Q: What does PBEsol on r2SCAN geometries give for Cd on C's site in W2C (P-31m) (the lowest of the inequivalent sites, rich limits set by the pure elements or spontaneous vacancies, ignoring other compounds) (remark: not checked against measurements)?
A: The dissolution energy of Cd from bulk Cd (W-rich) is 7.01 eV and the dissolution energy of Cd from bulk Cd (C-rich) is 7.22 eV.

Q: What does PBEsol on r2SCAN geometries give for the tantalum interstitial in tungsten carbide (WC) (No. 187) (remark: not checked against measurements; it pushes an atom of W off its site)?
A: The solution energy of Ta relative to bulk Ta is 11.07 eV.